Formula & System & Functional & Adsorbate net charge from Bader charge analysis [e] & Work function change upon adsorption, ΔΦ [eV] & Highest-frequency harmonic mode of the adsorbate [cm^-1] \\
\hline
(CH3)2NNH2 on the Ru(0001) surface at a hexafluoroacetylacetonate precoverage of 1.3 nm⁻² & 1.59 nm² cell, hfac: hexafluoroacetylacetonate & rev-vdW-DF2 & 0.30 & -0.70 & 3289 \\